First-principles data

At the DFT (r2SCAN) level, SrRu2As2 [I4/mmm, No. 139] shows a ħω_p of 3.44 eV, a √⟨v_F²⟩ of 5.27 ×10⁵ m/s, a ρ_0 × λ of 23.0 ×10⁻¹⁶ Ω m², a plasma frequency along the direction where it is lowest of 3.29 eV, a maximum plasma energy ħω_p of 3.52 eV and a ρλ product along the best axis of 22.6 ×10⁻¹⁶ Ω m².
According to DFT (r2SCAN), La2RhIrGa [P4/nmm, No. 129] has an unscreened Drude plasma energy of 2.70 eV, a minimum unscreened plasma energy over polarizations of 1.78 eV, a lowest plasmon frequency of 11.10 eV, a solar absorptance of an opaque sample of 46 %, a light transmittance τ_v of a 10 nm layer of 23 % and an energy width ΔE of the hyperbolic window of 0.00 eV.